Calculated properties

DFT-r2SCAN predicts that hexagonal CuCdAs (P6_3mc) (on the lattice of CuZnAs) has a lowest optical phonon frequency at Γ (imaginary shown as negative) of -39.01 cm-1.
DFT-PBEsol gives tetragonal CoNiIr4 (P4/mmm) a lowest optical phonon frequency at Γ (imaginary shown as negative) of 75.47 cm-1.
HSE12s gives trigonal BaTa2S6 (P-31m) a lowest optical phonon frequency at Γ (imaginary shown as negative) of -50.65 cm-1.
DFT-PBEsol gives γ-magnesium orthogermanate (-1% biaxial strain in the (001) plane) a lowest optical phonon frequency at Γ (imaginary shown as negative) of 200.8 cm-1, an orientationally averaged electronic relative permittivity ε_r,∞ of 3.429, a static refractive index n(0) averaged over directions of 1.852 and an optical anisotropy Δn (n_e − n_o) of 0.010. When unstrained Mg2GeO4 (spinel, Fd-3m) is measured, the refractive index is 1.768 (at 589 nm).